1. bixbyite In2O3 in Ia-3, vacancy of In, charge 0, spin 1/2, on the In site with 6 O at a mean 2.19 Å, about C2 symmetry, nucleus: In with 6 O at 2.10 to 2.31 Å, 4.47 Å from the atom with the most spin, mean of 2 alike: DD-PBE0 on HSE06 geometries quadrupole coupling eQVzz/h of ¹¹⁵In 183 MHz, net spin on the atom (in its Voronoi cell) 0.000 electrons